Simulation summary

When Sr2BiTaO6 (I4/m) is calculated with PBE, the volume is 15 Å³/atom.